Calculated properties

the reaction SiClCH3* → CH3* + SiCl* on Si-terminated PtSi(011) (axes b < a < c) by harmonic transition-state theory on r²SCAN+rVV10//rev-vdW-DF2 (remark: the same calculation in rev-vdW-DF2 missed its lab check on barriers) => 200 °C forward rate constant, log10(k/s⁻¹) 2.4, 300 °C forward rate constant, log10(k/s⁻¹) 4.2, 400 °C forward rate constant, log10(k/s⁻¹) 5.4, lg(k<sub>rev</sub>/s⁻¹) at 300 °C, site-normalised, unit coverages -1.4
BBr⁻ formation by electron attachment to gas-phase BHBr with loss of a neutral hydrogen atom by B2GP-PLYP-D3(BJ)//ωB97X-D3(BJ) (remark: not checked against measurements) => thermodynamic threshold (T = 0 K) 2.64 eV